Computed values

Calculations on Sr3Te2S in P-3m1 (at 300 kelvin) with r2SCAN+rVV10 yield an a-axis phonon thermal conductivity κph of 3.8 W m⁻¹ K⁻¹, a κL along b of 3.8 W m⁻¹ K⁻¹ and a lattice thermal conductivity along [001] of 4.5 W m⁻¹ K⁻¹.
With r2SCAN+rVV10, we obtain for Ba2SiTe2Se2 in P2_1/m (at 600 kelvin) an a-axis phonon thermal conductivity κph of 0.52 W m⁻¹ K⁻¹, a κL along b of 0.70 W m⁻¹ K⁻¹ and a lattice thermal conductivity along [001] of 0.57 W m⁻¹ K⁻¹.
Calculations on Gd2TeS2 in P-3m1 (at 300 K) with r2SCAN+rVV10 yield an a-axis phonon thermal conductivity κph of 3.6 W m⁻¹ K⁻¹, a κL along b of 3.6 W m⁻¹ K⁻¹ and a lattice thermal conductivity along [001] of 4.0 W m⁻¹ K⁻¹.
With r2SCAN+rVV10, we obtain for BaCaZnBi2 in Cmc2_1 (at 300 kelvin) a phonon thermal conductivity of 1.5 W m⁻¹ K⁻¹, a lattice contribution to thermal conductivity in the isotopically pure limit of 1.5 W m⁻¹ K⁻¹, a polycrystalline lattice thermal conductivity (100 nm grain size) of 1.2 W m⁻¹ K⁻¹, a lattice component of thermal diffusivity of 1.2 mm²/s, a CV per unit volume of 1.24 MJ/(m³ K) and a mode-heat-capacity-weighted average anharmonic linewidth as a percentage of frequency of 1.8.